According to DFT-r2SCAN, the point defect Vac$_\text{Ir}^{0}$ in vanadium iridium oxide (VIrO$_5$) (space group C2/c) (28-atom supercell) (remark: doubtful) has a net spin moment of the cell of 2.926 μB. According to DFT-PBEsol, the point defect P$_\text{O}$ in aluminum niobium oxide (AlNbO$_4$) (space group F$\bar{4}$3m) (sublattice concentration 1/16) has a net spin moment of the cell of 1 μB. According to r2SCAN+rVV10, the point defect Cr$_\text{Al}$ in delafossite AlAgO$_2$ (space group R$\bar{3}$m) (sublattice concentration 1/16) has a net spin moment of the cell of 3 μB and a largest spin moment on one atom of 2.552 μB. According to PBEsol+D3(BJ), the point defect Se$_\text{I}$ in CaCs$_2$Cl$_2$I$_2$ (space group I4/mmm) (sublattice concentration 1/10) has a net spin moment of the cell of 1 μB and a largest spin moment on one atom of 0.836 μB. According to DFT-r2SCAN, Co substituting for V in VRh (space group P4/mmm) (1 in 16) (remark: doubtful) has a net spin moment of the cell of 2.37 μB. At the DFT-PBEsol level, the point defect V$_\text{H}^{0}$ in KHClI (space group Pm) (32-atom supercell) shows a net spin moment of the cell of 1 μB and a largest spin moment on one atom of 0.387 μB. At the DFT-PBEsol level, Pb substituting for V in TaVO5 (space group Pnma) (1 in 4) shows a net spin moment of the cell of 1 μB and a largest spin moment on one atom of 0.434 μB. According to DFT-PBEsol, the point defect V$_\text{N}^{0}$ (next to 4 Ga) in Ga$_4$In$_2$N$_5$As (space group P3) (36-atom supercell) (remark: doubtful) has a net spin moment of the cell of 0.346 μB and a largest spin moment on one atom of 0.012 μB. At the DFT (LDA) level, the point defect As$_\text{S}$ (site 2 of 2) in ordered SrS$_{0.8}$Se$_{0.2}$ (space group C2/m) (sublattice concentration 1/12) shows a net spin moment of the cell of 0.998 μB and a largest spin moment on one atom of 0.290 μB. At the r2SCAN+rVV10 level, the point defect B$_\text{Si}$ (site 1 of 2) in δ′-SrSiO$_3$ (sublattice concentration 1/8) shows a net spin moment of the cell of 1 μB and a largest spin moment on one atom of 0.377 μB. At the PBEsol+SOC level, the point defect Ti$_\text{Mg}$ in zinc-blende MgSe (space group F$\bar{4}$3m) (sublattice concentration 1/27) shows a net spin moment of the cell of 1.982 μB, a largest spin moment on one atom of 1.493 μB and a largest orbital moment on one atom, in size of 0.044 μB. According to DFT (LDA), the point defect Ti$_\text{Al}$ (site 4 of 5) in ordered In$_{0.375}$Al$_{0.625}$P (space group R3m) (sublattice concentration 1/20) has a net spin moment of the cell of 1 μB and a largest spin moment on one atom of 0.782 μB.